DFT results

Q: What does r²SCAN on HSE06 geometries give for Mg on Si's site next to a vacancy of Si in 4H-SiC [P63mc] (4H polytype, charge +1, spin 3/2, on the quasi-cubic site of Si and the quasi-cubic site of Si, about C1 symmetry) (remark: a state with opposed spins is lower; the ground state is unsure)?
A: The net spin on all the C atoms is 2.82 electrons, the net spin on all the Mg atoms is 0.05 electrons and the net spin on all the Si atoms is 0.13 electrons.